Calculated properties

Crystal, System, Method, Remark, Result
gaseous AsBr, name: arsenic monobromide, ωB97M-V without VV10//ωB97X-D3(BJ), -, dipole moment 1.19 D
surface reaction CH₃NH₂* → CH₂NH₂* + H* on the Si-terminated IrSi(011) surface (axes b < a < c), -, optB88-vdW//rev-vdW-DF2, the same calculation in rev-vdW-DF2 missed its lab check, activation barrier from the adsorbed reactant 1.61 eV; energy of the transition state relative to the gas-phase reactant 0.08 eV